Simulation summary

According to r²SCAN+rVV10, AsBaCs (P4/nmm, tetragonal) has a mass per unit volume of 4.31 g/cm³, a formation energy with respect to competing phases of 50 meV atom⁻¹ and an atomisation energy per atom of 2.99 eV atom⁻¹. At the r²SCAN+rVV10 level, K2OS2Ti (C2/c, monoclinic) shows a mass per unit volume of 2.58 g/cm³, a formation energy with respect to competing phases of 39 meV atom⁻¹ and an atomisation energy per atom of 4.62 eV atom⁻¹. At the r2SCAN level, LuReW (Imma, orthorhombic) shows a mass per unit volume of 16.30 g/cm³, a formation energy with respect to competing phases of 10 meV atom⁻¹, an atomisation energy per atom of 6.78 eV atom⁻¹ and a density of states at the Fermi energy of 0.54 per eV per atom. According to PBEsol, Ag2KSn2 (I4/mmm, tetragonal) has a mass per unit volume of 6.26 g/cm³ and a density of states at the Fermi energy of 0.49 per eV per atom.